Task: estimate the PBE0 result for the La_Zr-Hf_Zr associate in baddeleyite (ZrO2).
Answer: ε(-/0) − E_v 1.14 eV